First-principles data

Ni2AsSe2, sheet, two layers, parallel, Se over Se | PBEsol+DMFT | largest lasting magnetic moment of any d shell in the paramagnetic regime 0.067 μ_B | maximum short-time (τ = 0) d-shell moment 1.041 μ_B | effective mass enhancement 1.165
Ta3FeNi [Cmmm], 1 + 1 superlattice | PBEsol+DMFT | largest lasting magnetic moment of any d shell in the paramagnetic regime 1.062 μ_B | maximum short-time (τ = 0) d-shell moment 2.001 μ_B | effective mass enhancement 1.845
rock-salt vanadium(III) nitride [#225] | PBEsol+DMFT | largest lasting magnetic moment of any d shell in the paramagnetic regime 0.423 μ_B | maximum short-time (τ = 0) d-shell moment 1.779 μ_B | effective mass enhancement 1.574
Nb₂Fe₃Pt₃ [#47] | PBEsol+DMFT | largest lasting magnetic moment of any d shell in the paramagnetic regime 1.583 μ_B | maximum short-time (τ = 0) d-shell moment 2.251 μ_B | effective mass enhancement 2.351
Fe₂GaGe [#225] | PBEsol+DMFT | largest lasting magnetic moment of any d shell in the paramagnetic regime 0.307 μ_B | maximum short-time (τ = 0) d-shell moment 1.705 μ_B | effective mass enhancement 1.460
Fe₆AlGa [#59], superlattice with a 2 + 2 repeat | PBEsol+DMFT | largest lasting magnetic moment of any d shell in the paramagnetic regime 2.243 μ_B | maximum short-time (τ = 0) d-shell moment 2.556 μ_B
Hf₂Zr₂MnFe₃ [#123], superlattice with a 4 + 4 repeat | PBEsol+DMFT | largest lasting magnetic moment of any d shell in the paramagnetic regime 0.497 μ_B | maximum short-time (τ = 0) d-shell moment 1.904 μ_B | effective mass enhancement 1.455
Cd₂HfAlPd₄ [#123], superlattice with a 1 + 1 repeat | PBEsol+DMFT | largest lasting magnetic moment of any d shell in the paramagnetic regime 0.000 μ_B | maximum short-time (τ = 0) d-shell moment 0.669 μ_B | effective mass enhancement 1.007
SmMnGa [#129] | PBEsol+DMFT | largest lasting magnetic moment of any d shell in the paramagnetic regime 3.017 μ_B | maximum short-time (τ = 0) d-shell moment 3.315 μ_B
LuTi₂Ir₂ [#139] | PBEsol+DMFT | largest lasting magnetic moment of any d shell in the paramagnetic regime 0.118 μ_B | maximum short-time (τ = 0) d-shell moment 1.583 μ_B | effective mass enhancement 1.085
LaNiSnN [#129] | PBEsol+DMFT | largest lasting magnetic moment of any d shell in the paramagnetic regime 0.074 μ_B | maximum short-time (τ = 0) d-shell moment 0.943 μ_B | effective mass enhancement 1.209
MnCo₃Ga₂ [#65] | PBEsol+DMFT | largest lasting magnetic moment of any d shell in the paramagnetic regime 3.328 μ_B | maximum short-time (τ = 0) d-shell moment 3.530 μ_B
Mn₄Fe [#87] | PBEsol+DMFT | largest lasting magnetic moment of any d shell in the paramagnetic regime 1.469 μ_B | maximum short-time (τ = 0) d-shell moment 2.293 μ_B
ZrV₂C [#63] | PBEsol+DMFT | largest lasting magnetic moment of any d shell in the paramagnetic regime 0.200 μ_B | maximum short-time (τ = 0) d-shell moment 1.831 μ_B | effective mass enhancement 1.240
ZrRu₂SiGe [#123], superlattice with a 1 + 1 repeat | PBEsol+DMFT | largest lasting magnetic moment of any d shell in the paramagnetic regime 0.045 μ_B | maximum short-time (τ = 0) d-shell moment 1.432 μ_B | effective mass enhancement 1.075
MoPt₂ [#139] | PBEsol+DMFT | largest lasting magnetic moment of any d shell in the paramagnetic regime 0.112 μ_B | maximum short-time (τ = 0) d-shell moment 1.770 μ_B | effective mass enhancement 1.072